First-principles data

Task: estimate the r2SCAN result for a (0001) slab of Cr-Ir compound CrIr$_3$ in P6$_3$/mmc, No. 194 (6.4 Å film) (remark: doubtful).
Answer: mean nearest-neighbour (NN) spacing 2.639 Å, distance between the top and bottom atomic planes of the slab 4.284 Å and min. internuclear distance 2.631 Å

Task: estimate the r2SCAN result for a (11$\bar{2}$0) slab of Mg$_4$Pt$_2$GaGe (magnesium platinum gallium germanide) in P$\bar{6}$m2, No. 187 (8.7 Å film).
Answer: mean nearest-neighbour (NN) spacing 2.615 Å, distance between the top and bottom atomic planes of the slab 6.936 Å and min. internuclear distance 2.396 Å

Task: estimate the r2SCAN result for a (100) slab of Mg-Cu compound MgCu$_5$ in C2/m, No. 12 (11.6 Å film).
Answer: mean nearest-neighbour (NN) spacing 2.495 Å, distance between the top and bottom atomic planes of the slab 10.16 Å and min. internuclear distance 2.417 Å

Q: What does r2SCAN give for a (100) slab of YPt$_2$GaGe (yttrium platinum gallium germanide) in P4/nmm, No. 129 (8.3 Å film)?
A: The mean nearest-neighbour (NN) spacing is 2.571 Å, the distance between the top and bottom atomic planes of the slab is 6.936 Å and the min. internuclear distance is 2.414 Å.

Task: estimate the PBEsol result for a (010)-oriented slab of Y-Pt-Ga compound Y$_2$PtGa$_2$ (about 8 Å thick (on the ordered crystal's own axes), with Pb for the outermost Ga).
Answer: mean nearest-neighbour (NN) spacing 2.687 Å, separation of the outermost nuclei along the surface normal 7.922 Å and distance from a substituted site to the nearest host atom in the film 2.857 Å

Q: What does r2SCAN give for a (110) slab of La-Sc-In compound LaSc$_2$In$_3$ in P4/mmm, No. 123 (10.2 Å film)?
A: The mean nearest-neighbour (NN) spacing is 3.113 Å, the distance between the top and bottom atomic planes of the slab is 8.177 Å and the min. internuclear distance is 3.008 Å.

Task: estimate the r2SCAN+D3(BJ) result for a 2D slab of V$_2$Sn$_3$S$_{10}$ (vanadium tin sulfide) in C2/m, No. 12 (2 layers).
Answer: mean nearest-neighbour (NN) spacing 2.446 Å, separation of the outermost nuclei along the surface normal 8.928 Å and average interlayer spacing 5.814 Å

Task: estimate the r2SCAN+rVV10 result for a sheet of Ge2Te3 in P-31m (4 layers).
Answer: mean nearest-neighbour (NN) spacing 2.613 Å, separation of the outermost nuclei along the surface normal 25.03 Å and average interlayer spacing 7.082 Å